First-principles data

Formula & Space group & Theory & Remark & top zone-centre optical mode [1/cm] \\
\hline
Ti2Ag & I4/mmm & SevenNet-l3i5 (machine-learned potential) & without LO-TO splitting & 271 \\
MoCoRh5In & Pmmm & PBEsol & without LO-TO splitting & 254 \\